WMoS3Se (space group #156) by rev-vdW-DF2 → volume per atom 18.8 Å^3/atom